* gas-phase formation of SiBrCl3 and HBr from SiBr2Cl2 and HCl by protonolysis: r2SCAN-D4//ωB97X-D3(BJ) (remark: the same calculation in ωB97M-V missed its lab check on activation energies) activation enthalpy at 298 K relative to the separated reactants on the singlet surface 144.7 kJ mol⁻¹
* amorphous hydrogenated silicon-rich nitride (SiN:H) with 13 atomic percent hydrogen (simulation cell Si52N56H16), one N2 molecule: transition-state theory on r2SCAN on r2SCAN+rVV10 geometries (remark: not checked against measurements; the glass is a bond-switching model; for the intact gas, which may also react with the glass; may be too low, as a cell with no path isn't counted; uncertain by an order of magnitude or more; a real film may be far more permeable; in some cells the gas reacts beyond the saddle, or the gas is partly an ion, which semilocal DFT favours) log10 P (P in mol m⁻¹ s⁻¹ Pa⁻¹, dilute gas, 25 °C, median of 3 cells) -94.6, log10 P (P in mol m⁻¹ s⁻¹ Pa⁻¹, dilute gas, 200 °C, median of 3 cells) -65.4, log10 P (P in mol m⁻¹ s⁻¹ Pa⁻¹, dilute gas, 400 °C, median of 3 cells) -50.6
* RuTi [Pm-3m], interstitial C, most stable site, C next to 2 Ru and 4 Ti, C taken from CH4 with release of H2: r2SCAN+rVV10 on rescaled r2SCAN geometries (remark: not checked against measurements) E_sol (no ZPE) 2.74 eV, solution energy E_sol with r²SCAN ZPE 2.19 eV
* HfZrO4 [Pc], N on O's site, on the O site with 2 Hf + 2 Zr neighbours at a mean 2.19 Å, net spin 1 μB at charge +4 and 0 μB at charge +3: r2SCAN (remark: it has rearranged away from the named sites; one charge is never the lowest (negative U); such barriers missed their lab check, and real ones can be far lower) classical electron capture barrier at charge +4 from the configuration coordinate diagram 1.70 eV
* (100) face of germanium in the 2×1 reconstruction, with each dimer passivated by one OH and one H and OH confined to one side of the row, etch step (*Ge)2(*GeH)Ge(OH) + HCl(g) → (*Ge)(*GeH)GeCl(OH) + *GeH (HCl breaking the Ge-Ge back bond), the Ge whose 2.45 Å bond is severed, initially bonded to O (1.80 Å) and Ge (2.44, 2.45, 2.52 Å), simulation cell of 1.28 nm²: HSE06-D3(BJ)//r2SCAN+rVV10 with a ωB97M-V cluster correction (remark: r2SCAN+rVV10 missed its lab check on barriers; a higher saddle may lie on the way; a lower path may exist; the saddle covers only a later part of the step) relative TS energy (separated reactants = 0) 1.68 eV
* β-Si3N4(0001) with surface densities of 6.0 nm⁻² for NH2 and 6.0 nm⁻² for NH, band of the antisymmetric Hf-N stretch of NH2 bonded to Hf (mixed with the rock of NH2 bonded to Hf; one mode per cell) at the reacting site after the step N-Hf(NH2)(NEtMe)2* + NH3 → N-Hf(NH2)2(NEtMe)* + HNEtMe (earlier: Hf(NEtMe)4 binds at N-H and loses NEtMe as HNEtMe, then NH3 replaces the grafted group's NEtMe with NH2, releasing HNEtMe), 1.5 nm² surface cell: r2SCAN+rVV10 (remark: such values missed their lab check in r2SCAN+rVV10; the product may have lower forms; less sure, as it couples to atoms that were held) harmonic vibrational frequency 527 cm-1
* Ta2C (tantalum carbide) [P-3m1, no. 164], vanadium interstitial migration: r2SCAN (remark: not checked against measurements) activation energy for migration within the (001) plane 2.88 eV, upper bound on the migration barrier for three-dimensional diffusion 4.25 eV, solution energy at the highest saddle point, relative to bulk V 8.57 eV
* alpha-quartz GeO2 [P3_121, no. 152], interstitial vanadium atom, minimum-energy geometry along the jump path: PBEsol (remark: a rival form or path lies close; the supercell may bias an open shell's anisotropy; not checked against measurements) lowest principal value of the defect elastic dipole, q = +2, Fermi energy at the valence-band maximum (expansion positive) 0.4 eV, intermediate principal component of the defect elastic dipole in charge state +2, Fermi energy at the valence-band maximum, positive for a defect that expands the host 2.1 eV, largest principal value of the elastic dipole tensor in charge state +2 with the Fermi level at the VBM (positive for lattice expansion) 5.5 eV
* amorphous In-Ga-Zn oxide (In:Ga:Zn = 1:4:1), O atom (bonded to 1 In and 2 Ga; 3.34 Å from the defect) at interstitial H (charge -1; as a hydroxyl; nearest metals Ga at 2.5 Å, In at 2.7 Å, In at 2.8 Å, In at 3.2 Å and Ga at 3.2 Å): HSE06 on r2SCAN geometries (remark: such values missed their lab check; a learned potential made the glass; metals trap two of the electrons, and in HSE06 such forms are almost never as stable as charge +1; the sign means little, as η is near 1) ¹⁷O quadrupole coupling constant (C_Q) 5.10 MHz
* diamond (C), substitutional Cl atom (ClC), μ_tot(q = +2) = 1 μB, μ_tot(q = +1) = 2 μB: HSE06 (remark: the spin is unsure; such values missed their lab check) free-to-bound emission linewidth at 0 K (hole capture in charge state +1) 0.31 eV
* 2×1-reconstructed 3C-SiC(001) surface, otherwise fully H-terminated, reaction SiH2(g) → SiH2* (addition to dangling bonds; one Si atom bonds to the bare site) at a bare Si atom, neighbouring Si capped by H, 1.52 nm² simulation cell: RPBE//r2SCAN+rVV10 (remark: not checked against measurements; a structure isn't fully relaxed) reaction energy with the separated reactants as the zero of energy, to the product -2.05 eV
* gaseous IrCp(vtms), name: (cyclopentadienyl)(vinyltrimethylsilane)iridium: B2GP-PLYP-D3(BJ)//ωB97X-D3(BJ) (remark: not checked against measurements) vertical IE 6.55 eV, adiabatic ionization potential 6.32 eV, EA (adiabatic, to the rearranged anion) 0.82 eV, anion vertical detachment energy (after anion rearrangement) 1.32 eV
* Ta(NMe2)5 adsorbed on bare NiSi(010), in the setting Pnma, whose b is the shortest axis, coverage 0.44 per nm², intact: r2SCAN+rVV10 (remark: the thin slab distorts; the surface is metastable, as it has a lower form; at best metastable, as a reacted form is lower in r2SCAN+rVV10) shortest bond from adsorbate N to surface Ni 2.14 angstrom, shortest bond from adsorbate N to surface Si 1.98 angstrom, largest Ta-N bond length change upon adsorption 0.210 angstrom, largest C-N bond length change upon adsorption 0.042 angstrom, largest C-H bond length change upon adsorption 0.014 angstrom
* amorphous oxide with a metal composition of In:Ga:Zn = 5:1:3, O atom (bonded to 4 In; 3.03 Å from the defect) at interstitial H (charge +1; as a hydroxyl; nearest metals Ga at 2.3 Å, In at 2.5 Å, Ga at 2.8 Å, In at 2.9 Å and Zn at 3.0 Å): r2SCAN (remark: such values missed their lab check; a learned potential made the glass; includes a lasting rearrangement of the glass; the sign means little, as η is near 1) ¹⁷O quadrupole coupling constant (C_Q) 1.44 MHz, electric field gradient asymmetry parameter 0.95
* a free-standing (001) film of 6 cation layers cut from antipolar orthorhombic (Pbca) HfO2, indexed on a 10.0 × 5.2 × 5.0 Å cell, bare, doped with 2 N for O and 1 O vacancy per 52 Å² cell, dopants in the outermost cation layer: PBEsol on r2SCAN+rVV10 geometries (remark: not checked against measurements) nitrogen incorporation energy with uptake of NH3 and release of H2O 1.854 eV per N, vacuum-level step change ΔΔE_vac (doped minus undoped, dopant side minus opposite side) -0.97 eV
* wurtzite ZnO [P6_3mc, no. 186], N at the O position paired with Na at the Zn position (NO–NaZn), charge -1, spin 1/2, about C3v symmetry, nucleus: N with 3 Zn at 1.93 Å and 1 Na at 2.30 Å, part of the defect and with the most spin: r2SCAN on HSE06 geometries (remark: in a test radical the isotropic part was over 25% off the all-electron value) isotropic hyperfine parameter A_iso of ¹⁴N 55.8 MHz, nitrogen-14 anisotropic hyperfine parameter (A∥ − a)/2 37.9 MHz
* breaking of the Ge-O bond of Ge(OH)3-OH by acid hydrolysis with H3O⁺ as the aqueous etchant, 3 extra explicit H2O, [etchant] = 1 M, associative pathway: LC-ωPBE-D3(BJ)/SMD//B3LYP-D4 (remark: this method missed its lab check; probably too high, as the hydronium must stay beside the bond) effective activation Gibbs energy at 25 °C (maximum rise above the lowest preceding minimum, reactants included) 50.9 kJ mol⁻¹, decadic logarithm of the Eyring–Polanyi rate per bond in s⁻¹ at 25 °C with etchant at 1 mol dm⁻³ 3.9
* O vacancy carrying 2 added H near the interface of an Al2O3 layer on Ga-terminated GaAs(001), 0.1 Å into the amorphous Al2O3 from interface 1, the upper cation-terminated (001) face of GaAs against Al2O3: HSE06 (remark: one site in one model; includes a wider rearrangement of the stack; a lower structure may be missing; not checked against measurements) binding energy (positive if bound) relative to 2 separate atoms of interstitial H 5.5 Å into the amorphous Al2O3 (Fermi level at mid-gap of GaAs) 0.03 eV, binding energy (positive if bound) relative to 2 separate atoms of interstitial H 5.5 Å into the amorphous Al2O3 (Fermi level at the CBM of GaAs) 1.91 eV
* amorphous In-Ga mixed oxide with a molar In-to-Ga ratio of 1:5, Ga atom (with a share of the trapped electrons; neighbours O at 1.88 and 1.92 Å; H at 1.84 Å; nearest metal In at 2.62 Å; 1.84 Å from the defect) at an O vacancy holding one H (charge -1; as H on metal; the missing O was bonded to 3 Ga; nearest metals Ga at 1.9 Å, Ga at 2.1 Å, Ga at 2.2 Å, Ga at 3.2 Å and Ga at 3.3 Å): r2SCAN (remark: not checked against measurements; a learned potential made the glass; metals trap two of the electrons, and in HSE06 such forms are almost never as stable as charge +1; without the cell's charged background, about 0.2 eV higher per unit of positive charge; with the core hole its sign may differ) initial-state ΔBE(Ga 1s) vs. the Ga mean in the defect-free film -0.01 eV, initial-state chemical shift of the Ga 1s XPS binding energy from the same atom's defect-free value -0.09 eV
* OH-terminated α-cristobalite SiO2(101) with 4.9 single Si-OH groups per nm², band of the O-H stretch of weakly hydrogen-bonded OH bonded to Si (2 modes per cell) at the reacting site after the step O-HfCl3* + O → O-HfOCl2* + Cl (earlier: HfCl4 binds at O-H and loses Cl as HCl), 1.6 nm² surface cell: rev-vdW-DF2 (remark: such values missed their lab check in r2SCAN+rVV10; the product may have lower forms) harmonic freq. (intensity-weighted avg.) 3621 cm-1
* fifth transition state in the aqueous cleavage of the Si-N bond of SiF3-NHSiH3 (a cluster model of silicon nitride) by acid hydrolysis with H3O⁺, 2 further explicit waters, etchant at 1 mol/L, associative path; at this point: Si-N breaks and 2 H transfers: B3LYP-D4/C-PCM d(Si–N) for the bond to the leaving group 3.015 angstrom, imaginary frequency magnitude 93 cm-1
* Mo incorporated on the Si sublattice where Si-terminated CoSi2(111) meets N-terminated WC-type TaN(0001) in a coincidence lattice, on the highest-compression Si site, 1 solute per 0.86 nm², 7:12 surface-cell ratio, 10.9° in-plane rotation, TaN under -2.2% and -2.2% strain: r2SCAN (remark: not checked against measurements; an idealized interface, with no sites tried inside the TaN; a lower structure may exist; the clean interface may be only metastable) solute segregation energy, referenced to a substitutional site in bulk CoSi2 (negative values favour segregation) -0.63 eV
* 8-formula-unit perovskite BaZrO3 cell containing 2 H in interstitial positions and 1 vacant Ba site, lowest-energy configuration found, zero stress, Pmm2, pseudocubic axes a ≤ b ≤ c: LDA (remark: the same calculation in r2SCAN+rVV10 missed its lab check) soft TO mode frequency for E ∥ a 55 cm-1, soft TO mode frequency for E ∥ b 134 cm-1, soft-mode frequency along the c axis 99 cm-1, fraction of the a-axis ionic permittivity due to the soft mode 0.12, relative contribution of the soft mode to the lattice dielectric constant along b 0.11, ratio of the soft-mode dielectric strength to the ionic permittivity along c 0.20
* six-coordinate site of α-AlF3(01-12), top Al atom (originally bonded to 6 F) carrying 3 OH (the surface has 3 F fewer), 1.92 nm² supercell: r2SCAN+rVV10 (remark: a state may be metastable) Bader charge of the Al atom 2.62 e, Q_Bader(ligands, total) -2.55 e, distance the Al atom is displaced outwards -0.22 angstrom, shortest surface bond of the Al atom 1.78 angstrom, number of surface atoms still bonded to the Al atom 2